zinc sulphide [No. 216], CTB on (111), rotation twin, p = 10×10²⁰ cm⁻³ | HSE06 on r2SCAN geometries (remark: not checked against measurements; the cell has little or no gap) | planar fault energy 2.8 mJ/m²
diamond cubic Si [Fd-3m], Au on Si's site next to interstitial H, charge +1, spin 1/2, about C1 symmetry, nucleus: Au with 1 H at 1.73 Å and 4 Si at 2.36 to 2.60 Å, part of the defect, 2.49 Å from the atom with the most spin | DD-PBE0 on HSE06 geometries (remark: transition-metal guests' couplings missed their lab check; rough, as it's sensitive to the k-mesh) | ¹⁹⁷Au Fermi contact term a_iso -23.0 MHz | b(¹⁹⁷Au) (A∥ = A_iso + 2b) 16.0 MHz
YAG (YAG), chlorine in an interstitial position, under the most favourable growth conditions for the dopant, Δμ_Cl = -1.2 eV relative to the elemental phase | r2SCAN with HSE06 band edges + a polaron self-interaction correction (remark: a lower state may be missing; not checked against measurements) | formation energy in the 0 charge state with the Fermi level at the valence band maximum 6.63 eV
hydroxylated α-Al2O3(0001), with 15.3 bridging OH per nm², Cl atom (in Cl3Ti; bonded to Ti; accepting an H bond from O; Cl-Ti 2.34 Å) of the adsorbed product of the step O-H* + TiCl4 → O-TiCl3* + HCl, coverage 0.73 per nm² | r2SCAN ΔSCF on r2SCAN+rVV10 geometries (remark: its lab check passed, but had no case like this; the product may have lower forms) | Cl 2p3/2 core ionization energy (relative to the vacuum level of the surface with no adsorbate, calibrated using one experimental peak) 202.03 eV
α-cristobalite SiO2(101) surface with 4.9 single silanol groups per nm², band of the O-C stretch of CH3 bonded to O (mixed with the Hf-O stretch of O bonded to C and Hf; the highest in wavenumber of 3 such; one mode per cell) at the reacting site after the step O-H* + Hf(OMe)4 → O-Hf(OMe)3* + MeOH, supercell cross-section 1.6 nm² | DFT-PBEsol (remark: such values missed their lab check in r2SCAN+rVV10; the product may have lower forms) | harmonic vibrational wavenumber ν̃ 1214 cm-1
fluorinated In2O3(111) surface of the bixbyite phase at a F coverage of 3.4 nm⁻², ligand transfer F* + HCl → Cl* + HF, which hands Cl to a top In atom (originally bonded to 3 O and 3 F), 1.78 nm^2 surface supercell | rev-vdW-DF2//r2SCAN+rVV10 (remark: not checked against measurements) | reactant adsorption energy before reaction (negative means binding) -0.17 eV | net reaction energy including product desorption, relative to the separated reactants -0.37 eV | energy of the adsorbed product state with respect to the separated reactants -1.28 eV | ΔE_des of the gaseous product 0.91 eV
amorphous InGaZnO4 of low density (5.53 g/cm³), In atom (bonded to 4 O; 3.16 Å from the defect) at an O vacancy (charge +2; the missing O was bonded to 1 In, 1 Ga and 1 Zn; nearest metals Zn at 2.4 Å, In at 2.5 Å, Ga at 2.7 Å, Zn at 3.0 Å and In at 3.2 Å) | LAK on r2SCAN geometries (remark: such values missed their lab check, which had only other elements; a learned potential made the glass) | ¹¹⁵In C_Q 273 MHz
CHC adsorbed on Ni(111) | r2SCAN+rVV10//rev-vdW-DF2 (remark: the same calculation in rev-vdW-DF2 missed its lab check) | E_f (vs. CH4(g), H2(g)) 2.81 eV
Al-doped, O-deficient tetragonal Hf0.5Zr0.5O2 (P42/nmc) with Al on 12.5% of cation sites and compensating vacancies on 3.12% of O sites, in-plane lattice fixed to the polar phase's (111) plane at +2% biaxial strain, most stable orientation of this phase, one Hf14Zr14Al4O62 special quasirandom structure | r2SCAN+rVV10 (remark: the tetragonal cell is distorted, and is tetragonal only on average) | cell volume normalised by the number of cation sites 33.46 Å^3 | σ∥ (mean in-plane stress, tensile positive) 5.0 GPa
electron-induced loss of a singly charged fluorine cation from gas-phase SeO2F2 leaving neutral SeO2F and 2 free electrons | CCSD(T)//ωB97X-D3(BJ) (remark: not checked against measurements) | thermodynamic threshold (T = 0 K) 20.83 eV
gaseous SbCl4, name: antimony tetrachloride | PBE0-D3(BJ)//ωB97X-D3(BJ) (remark: not checked against measurements) | vertical ionization energy 9.43 eV | adiabatic ionization energy 8.28 eV | vertical first electron affinity 3.49 eV | EA_ad 4.34 eV | vertical detachment energy of the anion 4.87 eV
zinc-blende InP [F-43m], As on In's site | r2SCAN+rVV10 with HSE06 band edges | 0–0 transition energy for hole capture starting from charge state 0 0.85 eV | structural relaxation energy after a defect of charge 0 captures a hole 0.20 eV | average phonon energy ⟨ħω⟩ for hole trapping at a defect of charge 0 28 meV | lower bound on the Huang–Rhys factor S for hole capture in charge state 0 6.9 | classical nonradiative hole-trapping barrier (defect charge 0 before capture) 0.54 eV | emission FWHM at 300 K for hole capture in charge state 0 0.25 eV
amorphous MoO3 with 4.1 OH/nm² (model of the native oxide on Mo), reaction [C2H5O]* + MoCl5 → Cl* + [C2H5O]MoCl4 at a full inhibitor layer of ethanol (bound by EtOH + OH* → C2H5O* + H2O; 3.4 per nm²), simulation cell cross-section 1.46 nm² | rev-vdW-DF2//r2SCAN+rVV10 (remark: not checked against measurements; in the adsorbed product the ligand only bridges to the surface; one patch of a glass that a learned potential made) | reaction energy from the separated reactants to the adsorbed products -0.87 eV
the reaction MoBr4(g) + 4 SiH4(g) → MoSi2(s) + 2 SiBr2(g) + 8 H2(g) | optB88-vdW//rev-vdW-DF2 (remark: this method missed its lab check, putting depositions too far uphill) | E_elec(products) − E_elec(reactants) -0.75 eV | reaction Gibbs energy at 200 °C with all gaseous species at partial pressures of 1 bar -3.68 eV | reaction Gibbs energy at 300 °C with all gaseous species at partial pressures of 1 bar -4.23 eV | reaction Gibbs energy at 400 °C with all gaseous species at partial pressures of 1 bar -4.79 eV
the aqueous cleavage of the B-N bond of B(OH)2-NHB(NH2)2 (a cluster model of boron nitride) by F⁻, 3 further explicit waters, etchant at 1 mol/L, associative path | DLPNO-CCSD(T)/CBS//B3LYP-D4 plus ωB97M-V/SMD solvation (remark: this method missed its lab check) | ΔG(separated reactants → adduct IM3) at 25 °C 66.8 kJ/mol | fourth transition-state free energy with respect to infinitely separated reactants (boron–nitrogen bond cleavage, 25 °C) 80.4 kJ/mol | free energy of the product complex with respect to the isolated reactants at 25 °C 12.9 kJ/mol
non-crystalline In–Ga–Zn oxide with [In]:[Ga]:[Zn] = 1:1:2, Zn atom (neighbours O at 1.97, 2.01, 2.01 and 2.05 Å; H at 1.76 Å; nearest metal Zn at 2.97 Å; 1.76 Å from the defect) at interstitial H (charge 0; as H on metal; nearest metals Zn at 1.8 Å, Zn at 2.4 Å, Zn at 2.4 Å, Zn at 2.7 Å and Zn at 3.1 Å) | DFT (r2SCAN) (remark: a learned potential made the glass; the isotropic part lacks core polarization; this form is never the stable one in HSE06) | ⁶⁷Zn isotropic hf coupling -60.6 MHz | ⁶⁷Zn HFC tensor principal value of least magnitude -42.2 MHz | principal value of A(⁶⁷Zn) with the second-largest magnitude -63.8 MHz | largest-magnitude principal value of the ⁶⁷Zn hyperfine tensor -75.7 MHz
surface reaction N(CH3)2* → CH3NCH2* + H* on the Si-terminated PtSi(011) surface (axes b < a < c) | harmonic transition-state theory on optB88-vdW//rev-vdW-DF2 (remark: the same calculation in rev-vdW-DF2 missed its lab check on barriers) | decadic logarithm of the forward rate coefficient in s⁻¹ at 200 °C 4.8 | decadic logarithm of the forward rate coefficient in s⁻¹ at 300 °C 6.0 | decadic logarithm of the forward rate coefficient in s⁻¹ at 400 °C 6.9 | lg(k_rev/s⁻¹) at 300 °C, site-normalised, unit coverages 6.5
(OH + H)/AlN(10-10) at full coverage (one OH atop each surface Al, one H atop each surface N), band of the bend of OH bonded to Al (mixed with the Al-O stretch of OH bonded to Al; 6 modes per cell), supercell cross-section 0.9 nm² | r2SCAN+rVV10 | min. harmonic freq. in the band 793 cm-1 | highest harmonic frequency in the band 854 cm-1
zinc-blende SiGe, oxygen-hydrogen pair (O_i–H_i), an ordered alloy, charge -1, Cs symmetry, local vibrational mode: the 2nd highest of 8, shared by the defect's O and H | PBEsol at r2SCAN's lattice | harmonic vibrational frequency (64-site supercell, single k-point) 887 cm-1
bare β-Si3N4 (0001) surface, C atom (in CH3O; bonded to 3 H and O) of reacted MeOH (split into CH3O (on Si) and H (on N)), coverage = 0.67/nm2 | r2SCAN on r2SCAN+rVV10 geometries (remark: the surface is metastable, as it has a lower form; other products may be lower) | initial-state Bader charge of C (no core hole) 0.44 e | final-state Bader charge of C, including the core-hole charge -0.53 e | number of electrons gained by the adsorbate on core-hole formation from Bader analysis, which overestimates the charge transfer 0.14
gas-phase reaction HN(CH3)2 + Si(OH)(OSiH3)3 → H2O + Si(OSiH3)3(N(CH3)2), second reactant: a molecular model of a lone silanol; surface modeled: silica | r2SCAN-D4//ωB97X-D3(BJ) (remark: not checked against measurements) | enthalpy change of the reaction at 298 K 42.2 kJ/mol
bare monoclinic ZrO2(-111), C atom (bonded to H and 2 C; one of 5 alike) of intact adsorbed aniline, coverage 0.75 per nm² | r2SCAN on r2SCAN+rVV10 geometries | initial-state Bader charge of C (no core hole) -0.06 e | final-state Bader charge of C, including the core-hole charge -1.24 e | number of electrons gained by the adsorbate on core-hole formation from Bader analysis, which overestimates the charge transfer 0.13 | full span of initial-state C 1s XPS shifts within the set of like atoms (highest − lowest) 0.14 eV
O vacancy with added F near the amorphous SiO2/amorphous InGaZnO4 interface, distance from interface 1 into the amorphous InGaZnO4: 1.3 Å | DFT (r2SCAN) (remark: one site in one model; a lower structure may be missing; not checked against measurements) | passivation energy with respect to molecular F2 for EF at midgap of amorphous InGaZnO4 (exothermic < 0) -3.48 eV | reaction energy for passivating the defect with HF and liberating 1/2 H2, Fermi level at the middle of the amorphous InGaZnO4 band gap (exothermic negative) -0.66 eV
wurtzite ZnO with La on 12.5% of the cation sites and compensating vacancies on 6.25% of the cation sites, stress-free, one quasi-random Zn39La6O48 cell | hybrid DFT (HSE06) (remark: not checked against measurements) | a-axis lattice parameter 3.314 Å | c 5.298 Å